Simulation summary

r2SCAN predicts that the (310) A15 triniobium aluminide surface (Pm-3n, no. 223) has a work function of 4.01 eV. r2SCAN+rVV10 gives Li4Sr3La5O12 (Pm) a bulk modulus of 114 GPa. r2SCAN predicts that interstitial H in ThFeAsN (P4/nmm) (remark: may include the filling of a band) has a binding energy of one added H atom of -0.79 eV. OFR2 predicts that Mg4Sr3Si4 (Immm, no. 71) has a volume of 23.3 Å³ per atom. r2SCAN predicts that the (010) Pd3Mn2 surface (Cmmm, no. 65) has a surface energy of 1.71 J/m². HSE06 predicts that MnZnGe2O6 (R3, no. 146) has a theoretical band gap of 3.13 eV. r2SCAN+rVV10 gives double perovskite NbScBa2O6 a density of 6.10 g/cm³, an energy above competing phases of -93 meV/atom and a cohesive energy of 6.75 eV/atom. a search for hops corrected in HSE06 (with a learned potential, which alone relaxed some or all structures) predicts that Gd4N2S3 (C2/m, no. 12) (ion: Cu, by: interstitial, directions: 1) has a migration barrier for interstitial Cu along the easiest path, by HSE06 of 1.092 eV. r2SCAN+U predicts that Ti2ZrO6 (P1, no. 1) (remark: the crystal is unstable) has an energy to give off O2 of 7.07 eV per molecule. r2SCAN predicts that Al20Cr2Y (Fd-3m, no. 227) has a spin polarisation of the current, negative for the minority spin of -12 %, a lowest plasma frequency of any direction of 2.97 eV, a highest plasma frequency of any direction of 2.97 eV, a resistivity times mean free path of 23.6 10⁻¹⁶ Ω m², a resistivity times mean free path, along the best axis of 23.6 10⁻¹⁶ Ω m² and a resistivity times mean free path, along the worst axis of 23.6 10⁻¹⁶ Ω m². r2SCAN+U gives gadolinium chromate(V) (GdCrO4) (I4_1/amd, no. 141) a formation energy of -2.75 eV per atom. r2SCAN predicts that Mn6Fe7 (R-3m) has a shear modulus of 83 GPa and a Young's modulus of 202 GPa. r2SCAN+U gives a neutral Mn vacancy in cubic CsMnF3 (Pm-3m) (Mn-rich) a formation energy of 4.74 eV. r2SCAN+rVV10 predicts that the (112) GdSb2 surface (Cmce, no. 64) has a work function of 4.34 eV. r2SCAN0 gives Hf4ZnCa23O32 (Amm2, no. 38) a formation energy of -3.29 eV per atom. r2SCAN predicts that Al5Co6Mn (Cmmm, no. 65) has a bulk modulus of 179 GPa.